Calculated properties

formula  space group  system  method  remark  result
Co4PdPt  Cm  -  HSE06  -  density of states within about 0.2 eV of the Fermi level 0.279 states/eV per atom; spin polarisation near the Fermi level -17.74 %; largest spin moment on one atom 2.233 μB
PdN₂F₁₄  I4/m  +4.5% isotropic strain within the (001) plane  LDA  -  energy relative to the unstrained cell 4.484 meV/atom; mean in-plane stress, positive in tension 1.617 GPa
Zn₈SSe₇  P3m1  -  r2SCAN  -  electron effective mass 0.14 m_e
RhCoNi₂Al₄  Amm2  -  OFR2  -  density of states within about 0.2 eV of the Fermi level 0.449 states/eV per atom; spin polarisation near the Fermi level 0.88 %; largest spin moment on one atom 0.642 μB
SrCu  R3̄m  +0.75% isotropic strain within the (0001) plane  PET-OMat-S (machine-learned potential)  -  energy relative to the unstrained cell 0.676 meV/atom; mean in-plane stress, positive in tension 0.465 GPa
PtTi  P213  on the lattice of PtAl  PBEsol  -  longitudinal speed of sound in a polycrystal 4.564 km/s; transverse speed of sound in a polycrystal 0.608 km/s; elastic Debye temperature 85.12 K
CrVF₆  R3̄  -  PBEsol  -  density 3.784 g/cm³; mean distance to the nearest neighbour 1.918 Å; lattice constant a 4.966 Å; lattice constant c 13.37 Å; mean distance from the V site to its 6 nearest neighbours 1.922 Å
Pt2GaSi  P21/m  -  MACE-MPA-0 (machine-learned potential)  without LO-TO splitting  highest zone-center phonon 340 cm-1
Ti₃MoCo₂  P3̄m1  -  MACE-MPA-0 (machine-learned potential)  -  elastic constant C44 67.03 GPa; Poisson's ratio (Hill average) 0.343; longitudinal speed of sound in a polycrystal 6.145 km/s; transverse speed of sound in a polycrystal 3.001 km/s; elastic Debye temperature 416.6 K
YTaGe  P4/nmm  -  HSE06  -  lowest optical phonon at the zone centre (negative if imaginary) 114.2 cm⁻¹
Ag₄Al  R3̄m  -  r2SCAN  -  formation energy 0.0 eV/atom
HfSnS₃Se  Cm  -  HSE06+D3(BJ)  doubtful: it includes the strain energy of another functional's geometry  formation energy -1.1 eV/atom
ZrTi₂VC₄  C2/m  -3.6% isotropic strain within the (001) plane  LDA  doubtful: the average over energy may be far from the value at the Fermi level itself, and can even change the other way  density of states within about 0.2 eV of the Fermi level 0.280 states/eV per atom
MgScAlTe₄  I4̄  ε_[110] = -1%, uniaxial  HSE06  -  electron effective mass 0.50 m_e
Ta₈SeS₃  I4mm  at 12 GPa  r2SCAN+rVV10  -  extinction coefficient at 193 nm 2.491
Zr₂TaCu₃  P4/mmm  -  EAM (force field)  -  shear modulus (Hill average) 42.13 GPa; Young's modulus (Hill average) 113.5 GPa; elastic constant C11 144.7 GPa; elastic constant C12 116.8 GPa; elastic constant C13 108.3 GPa; elastic constant C33 152.3 GPa
TaNbC₂  P3̄m1  at 12 GPa  r2SCAN  -  lattice constant a 3.640 Å; lattice constant c 8.758 Å; density 9.841 g/cm³; mean distance to the nearest neighbour 2.102 Å; shortest distance from C to its first shell of neighbours 2.102 Å; longest distance from C to its first shell of neighbours 2.203 Å
PtCuNi  P3m1  -  r2SCAN  doubtful  magnetic moment 0.3 μB/atom
TiAl5TaMn2  Cm  -  PET-OMat-S (machine-learned potential)  -  formation energy -0.2 eV/atom
YCu₂GeP  I4mm  lattice parameters set to YRu₂GeP values  r2SCAN+rVV10  doubtful  density of states within about 0.2 eV of the Fermi level 0.358 states/eV per atom
Al₂SSeTe  P1  P1 configuration, 62% heteroatomic pairs  r2SCAN50  -  onset of strong absorption (10 per μm) 6.133 eV; reflectance at 589 nm 13.31 %; refractive index at 589 nm 2.149; extinction coefficient at 589 nm 0.000; refractive index at 193 nm 3.215; extinction coefficient at 193 nm 0.344
Sc₃Ir₂Zn  P4/mmm  -  LDA  -  density of states within about 0.2 eV of the Fermi level 0.392 states/eV per atom
Cu₂Ag₇  P3̄1m  -  PBEsol  -  density of states within about 0.2 eV of the Fermi level 0.240 states/eV per atom
Ruddlesden-Popper barium orthostannate  -  ε_[110] = +2%, uniaxial  r2SCANh  -  onset of strong absorption (10 per μm) 5.072 eV; reflectance at 589 nm 10.59 %; refractive index at 589 nm 1.964; extinction coefficient at 589 nm 0.000; refractive index at 193 nm 2.425; extinction coefficient at 193 nm 0.442
Mg2CdZnS4  P3m1  P3m1 order with 10% unlike pairs  PBEsol+D3(BJ)  doubtful: it includes the strain energy of another functional's geometry  energy relative to the P3m1 order with 20% unlike pairs -0.026 meV/atom
Nb2BiN6  C2/m  -  MACE-MPA-0 (machine-learned potential)  doubtful: it relaxed to a cell whose proportions differ from the given one's by over 8%  volume 14 Å³/atom
Hf2NiCu3AlGa  P3m1  -  r2SCAN  -  volume 15 Å³/atom
CsK₂MnSe₄  I4̄2m  magnetic configuration: parallel  B1WC  -  largest spin moment on one atom 2.421 μB
Pb₂Cd₂SnS₅  I4mm  (110) in-plane biaxial strain of +1%, no out-of-plane cell relaxation  r2SCAN  -  calculated smallest direct gap 0.892 eV
C₄H₇BrINTe₂  Cc  ε_[001] = +2%, uniaxial  r2SCAN+SOC  -  hole mass (harmonic mean over directions) 2.535 m_e
Mg₆Te₅Se  C2/m  -  HSE06  -  calculated band gap 1.2 eV
Ni₃As₂O₈  P1̄  -  PBEsol  without LO-TO splitting  highest zone-center phonon 824 cm-1